{"formula": "CaLiAl", "sg": "P-62m, no. 189", "case": "same cell size and shape as CaMgAl", "xc": "DFT-LDA", "remark": "doubtful", "near-Fermi-level density of states (DOS, window half-width ≈ 0.2 eV) [states/eV per atom]": 1.012}
{"formula": "Ba2CaPbS4", "sg": "P2/m, no. 10", "xc": "r2SCAN meta-GGA", "remark": "without LO-TO splitting", "highest optical phonon frequency at Γ [cm^-1]": 246}
{"formula": "ZrAgPdAu", "sg": "Pmmm, no. 47", "case": "same cell size and shape as ZrRhPdAu", "xc": "vdW-DF-cx", "computed energy band gap [eV]": 0.00}
{"formula": "ScNbP2", "sg": "R-3m, no. 166", "xc": "r²SCAN+SOC", "near-Fermi-level density of states (DOS, window half-width ≈ 0.2 eV) [states/eV per atom]": 0.371, "average Fermi velocity [10⁵ m/s]": 4.925}